Calculated properties

The reaction [C4H7O]* + Mo(NtBu)2(NMe2)2 → NMe2* + [C4H7O]Mo(NtBu)2(NMe2)* (Mo(NtBu)2(NMe2)2 = bis(tert-butylimido)bis(dimethylamido)molybdenum) at a full inhibitor layer of butanal (bound by butanal → C4H7O* + ½ H2; 5.9 per nm²), less one molecule per cell, on clean (110) surface of molybdenum (supercell area 1.54 nm², p_gas = 10 Pa) was studied in transition-state theory on rev-vdW-DF2//r2SCAN+rVV10 (remark: not checked against measurements; from a constrained structure, not a true saddle; with estimated vibrations), where its log10(k/s⁻¹) from the adsorbed state at 250 °C equals -45.7.

Within r2SCAN-D4//ωB97X-D3(BJ), dissociative electron attachment to gas-phase GeF₄(PH₃) producing GeF₄⁻ and PH₃ (remark: not checked against measurements) is found to have a thermochemical onset at 0 K of -1.40 eV.

an unsupported 2-cation-layer (010) slab cleaved from ferroelectric o-ZrO₂ (Pca21) (polar c axis, bare surfaces) was studied in r2SCAN+rVV10 (remark: not checked against measurements; the film left that phase as it relaxed, and what it became depends on the search), where its cation-plane spacing d(1–2), numbered from the outermost plane, mean of top and bottom equals 2.767 angstrom.

A Ga atom (bonded to 4 O at 1.82 to 1.85 Å) in amorphous InGaZnO₄ (defect-free, melt-quenched sample 6) was studied in DFT-r2SCAN (remark: such values missed their lab check; a learned potential made the glass), where its ⁷¹Ga quadrupole coupling constant (C_Q) equals 9.0 MHz and its EFG tensor asymmetry equals 0.49.

Within RPBE on r2SCAN geometries, Ir on Ru's site at the top of the slip by 1/3[-12-10] on (10-10) in Ru (P63/mmc) (remark: not checked against measurements; the reference site may not be converged) is found to have a segregation energy at the site closest to the fault plane (negative = bound) of -0.010 eV.

Within BEEF-vdW on rescaled rev-vdW-DF2 geometries, Cu(111) with one top-layer Cu atom replaced by F (structural relaxation displaces fluorine from the site) (remark: the same calculation in rev-vdW-DF2 missed its lab check on pure metals) is found to have a substitutional formation energy E_f (μ_F from gaseous HF minus 1/2 H₂, μ_Cu from bulk solid Cu) of 0.18 eV and an E_seg (vs. equivalent site 4.1 Å deep, negative when this site is preferred) of -1.47 eV.

Within DFT-HSE06, substitutional tin on the indium site adjacent to a missing indium atom (SnIn–VIn) in c-In₂O₃ (charge -1, spin 1/2, on the In site with 6 O at a mean 2.18 Å and the In site with 6 O at a mean 2.19 Å, about C1 symmetry, nucleus: O with 4 In at 2.17 to 2.26 Å, 2.73 Å from the atom with the most spin) (remark: this charge is never the stable one) is found to have a PAW-sphere p spin population of the atom of 0.044 electrons.

hexagonal 4H-PrScO₃ (P31c structure at its equilibrium lattice parameters) was studied in r2SCAN+rVV10 (remark: not checked against measurements; the 4H hexagonal cell's phonons weren't tested), where its mean bond distance around Pr equals 2.432 angstrom, its effective CN of Pr atoms equals 5.7, its mean bond distance around Sc equals 2.097 angstrom and its effective CN of Sc atoms equals 5.8.